Calculated properties

| Compound | Space group | Theory | Result |
|---|---|---|---|
| TcH2Br6 | C2/c | r²SCAN+rVV10 shifted to the HSE06 gap | refractive index extrapolated to infinite wavelength 2.13; electronic part of the relative permittivity (εel) 4.54; real part of the complex refractive index at 589 nm 2.33; long-wavelength Δn 0.148; birefringence at a wavelength of 589 nm 0.178; direct absorption onset at α = 1 μm⁻¹ 2.45 eV |
| LiLa2Al3 | R-3m | r2SCAN | shortest Li–Al bond length 2.88 Å; shortest La–La bond length 3.29 Å |
| ScTi2B6 | P6/mmm | r2SCAN | absolute value of the nuclear quadrupole coupling constant of titanium 15.0 MHz; highest pure quadrupole resonance frequency of titanium 3.21 MHz; main component Vzz of the EFG tensor at B 0.41 ×10²¹ V/m²; quadrupole asymmetry parameter for boron 0.88; absolute value of the nuclear quadrupole coupling constant of boron 0.403 MHz; highest pure quadrupole resonance frequency of boron 0.226 MHz |
| Zn2BeO3 | Imm2 | r²SCAN shifted to the HSE06 gap | index of refraction for a-polarized light (589 nm) 1.88; b-axis refractive index at 589 nm 1.90; refractive index n in the crystallographic c direction at λ = 589 nm 1.90 |